Simulation summary

orthorhombic Ta5NbS4 [Aem2, No. 39] was studied in r2SCAN+rVV10, where its E_hull (compound itself excluded from the hull) equals 9 meV per atom and its cohesive energy E_c equals 6.97 eV atom⁻¹.
tetragonal Ti3Fe2Al3 [P4/mmm, No. 123] was studied in PBE, where its E_hull (compound itself excluded from the hull) equals 23 meV per atom.
RbAu [Pm-3m] was studied in r2SCAN, where its E_hull (compound itself excluded from the hull) equals 24 meV per atom.
tetragonal KLaCo4P4 [P4/mmm, No. 123] was studied in r2SCAN, where its E_hull (compound itself excluded from the hull) equals 27 meV per atom and its density of states at the Fermi level equals 0.56 per eV per atom.
Within r2SCAN+D4, triclinic P4S5I2 [P1, No. 1] is found to have an E_hull (compound itself excluded from the hull) of 94 meV per atom.
Within r2SCAN+D4, monoclinic (NH2S2Cl)2(S2Cl2)(Cl2)2 [C2, No. 5] is found to have an E_hull (compound itself excluded from the hull) of 194 meV per atom.
monoclinic SrLa3ZnNiO8 [Cm, No. 8] was studied in r2SCAN+U, where its E_hull (compound itself excluded from the hull) equals 6 meV per atom.
Within r2SCAN+U, monoclinic Cr3WO8 [P2, No. 3] is found to have an E_hull (compound itself excluded from the hull) of 16 meV per atom.
PbBiO2I [P4/mmm] was studied in HSE06, where its E_hull (compound itself excluded from the hull) equals 23 meV per atom.
Within r2SCAN, monoclinic AlBO3 (aluminum orthoborate) [C2/c, No. 15] is found to have an E_hull (compound itself excluded from the hull) of 50 meV per atom.
Within r2SCAN+U, tetragonal MnVO4 [I4_1md, No. 109] is found to have an E_hull (compound itself excluded from the hull) of 33 meV per atom.
Within PBE, Mg2As2O5 [C2/c] is found to have an E_hull (compound itself excluded from the hull) of 27 meV per atom.
tetragonal Tl3BaCl5 [I4/mmm, No. 139] was studied in r2SCAN+rVV10, where its E_hull (compound itself excluded from the hull) equals 35 meV per atom.
Within PBE, MoSi2-type TaNi2 is found to have an E_hull (compound itself excluded from the hull) of -1 meV per atom.
tetragonal LiLaSbAs [P4/nmm, No. 129] was studied in PBE, where its E_hull (compound itself excluded from the hull) equals 1 meV per atom.
Within r2SCAN+rVV10, rhombohedral Bi2Sn2Ge5Te10 [R3m, No. 160] is found to have an E_hull (compound itself excluded from the hull) of 36 meV per atom.